| Compound | Symmetry | Case | expt. | Method | Remark | Result |
|---|---|---|---|---|---|---|
| trigonal CdZn2S2Se | P3m1, trigonal | - | - | GW (G0W0 from HSE06) | - | computed band gap 2.7 eV |
| beta-Al2TiO5 | Cmcm | - | refractive index 1.98 (orthorhombic, at 589 nm, least principal value) | HSE06+BSE | - | binding energy of the lowest zero-momentum exciton 1.135 eV; optical gap (lowest bright exciton) 3.912 eV; real part of the complex refractive index at 589 nm with excitonic effects 2.067 |
| monoclinic strontium zirconium niobium oxide Sr2ZrNbO6 | Pm, monoclinic | in the Sr2ZrTiO6 lattice | - | SevenNet-0 (machine-learned potential) | - | frequency of the lowest Γ-point optical mode (negative values denote imaginary frequencies) 64.01 cm^-1 |
| Cu2HgBr2I2 | P1 | - | - | WC | doubtful: it includes the strain energy of another functional's geometry | ΔE_f -0.4 eV atom⁻¹ |
| cubic intermetallic Pd2InMg | Fm-3m, cubic | - | - | rev-vdW-DF2 | - | density of states within about 0.2 eV of the Fermi energy 0.388 states/eV per atom; Fermi-surface average of v_F 9.436 10⁵ m/s |
| orthorhombic calcium lanthanum cadmium silicide CaLaCd2Si2 | Imm2, orthorhombic | - | - | r2SCAN+rVV10 | - | density of states within about 0.4 eV of the Fermi energy 0.473 states/eV per atom |
| monoclinic CuBSSe | Cc, monoclinic | - | - | SevenNet-l3i5 (machine-learned potential) | - | frequency of the lowest Γ-point optical mode (negative values denote imaginary frequencies) 81.16 cm^-1 |
| trigonal ordered Sn0.5Ge0.25Si0.25 | P3m1, trigonal | - | - | rSCAN | doubtful: it includes the strain energy of another functional's geometry | ΔE_f 0.2 eV atom⁻¹ |